crystal & space group & system & functional & remark & most positive stable charge state [e] & lower end of the stable charge-state range [e] \\
\hline
alpha-tellurium(IV) oxide & P41212 & Ba-for-Te substitution & DD-RSH-CAM & a further charge may be stable & 0.00 & -2 \\